At the r2SCAN meta-GGA level, Al<sub>4</sub>InN<sub>2</sub>Sb<sub>3</sub> in #160 shows a calculated E<sub>gap</sub> of 0.00 eV. At the rVV10 level, SSe<sub>5</sub>Te<sub>2</sub>W<sub>4</sub> in #1 shows a calculated E<sub>gap</sub> of 0.82 eV.